Calculated properties

We ran GGA-PBEsol on Ge$_{3}$N$_{8}$Si$_{3}$ (space group P-6) (under biaxial strain of +1% in the (0001) plane) and found that its mean in-plane stress σ$_{∥}$ (positive = tensile) is 4.606 GPa.
When BaGe$_{3}$O$_{9}$Sn (space group P-6c2) (ε$_{biax}$ = +3.6% in the (10-10) plane, all other strains zero) is calculated with GGA-PBEsol, the mean in-plane stress σ$_{∥}$ (positive = tensile) is 7.260 GPa.